an extra Ge atom in amorphous W39Si23N38, relaxed from the largest voids, mean over sites
functional: r2SCAN meta-GGA
remark: a learned potential made the glass
QB(Ge) at the TS of the lowest-Ea hop: 0.57 e
QTAIM atomic volume of Ge at the saddle point of the hop with the smallest migration barrier: 15.9 Å³
atomic magnetic moment of Ge at the saddle of the minimum-barrier hop: 0 μB
NN distance of Ge (saddle point, lowest-barrier hop): 1.96 Å

α-cristobalite SiO₂(101) with a single-silanol density of 4.9 nm⁻², band of the bend of OH bonded to Si (mixed with the Si-O stretch of OH bonded to Si; motion of the slab's own bonds; the higher in wavenumber of 2 such; 2 modes per cell) at the reacting site after the step O-SiMe3* + AlCl3 → O-AlCl2* + SiMe3Cl (earlier: SiMe3(NMe2) binds at O-H and loses NMe2 as HNMe2), 1.6 nm² surface cell
functional: DFT (PBEsol)
remark: such values missed their lab check in r2SCAN+rVV10; the product may have lower forms
intensity-weighted mean harmonic frequency: 978 1/cm

monoclinic ZrO2 [P21/c], Mo on Zr's site, charge 0, spin 1, about C1 symmetry, nucleus: Zr with 7 O at 2.06 to 2.26 Å, 3.45 Å from the atom with the most spin
functional: HSE06 hybrid DFT
remark: hardly checked against measurements for such a metal; the isotropic part is numerically unsure by about 3 MHz; the isotropic part lacks core polarization
A(⁹¹Zr) principal value (smallest in magnitude): -3.89 MHz
A(⁹¹Zr) principal value (middle in magnitude): -4.34 MHz
largest-magnitude principal value of the ⁹¹Zr hyperfine tensor: -5.28 MHz

bond cleavage in SiBrCH₃* to yield CH₃* and SiBr* on the Si-terminated HfSi(210) slab (bulk cell with b < c < a)
functional: optB88-vdW//rev-vdW-DF2
remark: the same calculation in rev-vdW-DF2 missed its lab check
Ea from the adsorbed reactant: 1.35 eV

amorphous Ga-Zn-O with Ga:Zn = 2:1, O atom (bonded to 1 Ga and 3 Zn at 1.81 to 2.46 Å), defect-free, melt-quenched sample 7
functional: LAK on r²SCAN geometries
remark: such values missed their lab check; a learned potential made the glass
¹⁷O C_Q: 3.58 MHz

amorphous HfO₂ film on amorphous SiO₂, Hf atom (bonded to 8 O at 2.04 to 2.34 Å; 3.2 Å from the defect's centre; 2.0 Å into the amorphous HfO2 from the interface) at interstitial O (charge 0; 3.4 Å into the amorphous HfO2 from the interface) in a stack
functional: r²SCAN ΔSCF on HSE06 geometries
remark: atoms' shifts narrowly missed their lab check; one small model of the interface; the frozen core made Hf's shifts 21% too large in test molecules
EB(Hf 4f, with defect) − EB(Hf 4f, same atom without defect): -0.10 eV

trimolybdenum silicide [Pm3̄n, no. 223], N interstitial defect (Nᵢ), energetically preferred site, N with 1 Si and 2 Mo neighbors, NH₃ as the N source, H₂ released
functional: r2SCAN meta-GGA
remark: not checked against measurements
heat of solution without zero-point correction: 3.35 eV
zero-point-corrected energy of solution ΔE_sol: 2.94 eV

1L NbOClI (NbOI₂ prototype) with alternating Cl and I bridges and Cl-bridged metal dimers, after relaxation of an initially polar structure
functional: PBEsol with spin-orbit coupling
remark: not checked against measurements
valence band maximum relative to the vacuum above (at X): -5.716 eV
Y-point conduction-band minimum (CBM) measured from the upper-surface vacuum level: -5.016 eV

amorphous 2:1:2 indium-gallium-zinc oxide, O atom (bonded to 1 In, 1 Ga and 2 Zn; 3.70 Å from the defect) at interstitial H (charge +1; as a hydroxyl; nearest metals Zn at 2.5 Å, In at 2.7 Å, Zn at 2.7 Å, In at 2.8 Å and In at 3.5 Å)
functional: HSE06 on r²SCAN geometries
remark: such values missed their lab check; a learned potential made the glass; includes a lasting rearrangement of the glass
¹⁷O C_Q: -2.24 MHz

amorphous 1:3:2 indium-gallium-zinc oxide, In atom (bonded to 5 O; 3.59 Å from the defect) at interstitial H (charge -1; as a hydroxyl; nearest metals Ga at 2.4 Å, Zn at 2.4 Å, In at 2.7 Å, Ga at 3.0 Å and Ga at 3.0 Å)
functional: LAK on r²SCAN geometries
remark: such values missed their lab check, which had only other elements; a learned potential made the glass; metals trap two of the electrons, and in HSE06 such forms are almost never as stable as charge +1; the sign means little, as η is near 1
QCC C_Q for In-115: -225 MHz

amorphous 1:4:1 indium-gallium-zinc oxide, Zn atom (bonded to 4 O; 3.25 Å from the defect) at interstitial H (charge -1; as a hydroxyl; nearest metals Ga at 2.4 Å, Ga at 2.5 Å, Ga at 2.6 Å, Ga at 3.0 Å and In at 3.1 Å)
functional: r2SCAN meta-GGA
remark: such values missed their lab check; a learned potential made the glass; metals trap two of the electrons, and in HSE06 such forms are almost never as stable as charge +1
nuclear quadrupole coupling constant C_Q of ⁶⁷Zn: -17.1 MHz
asymmetry parameter η of the electric field gradient tensor: 0.25

protonolysis channel of the gas-phase TaI₅ + CH₃CH(CH₃)OH reaction leading to Ta(CH₃CH(CH₃)O)I4 + HI
functional: PW6B95-D3(BJ)//ωB97X-D3(BJ)
remark: the same calculation in ωB97M-V missed its lab check on activation energies
ΔH‡(298 K) relative to separated reactants on the singlet surface: -12.6 kJ/mol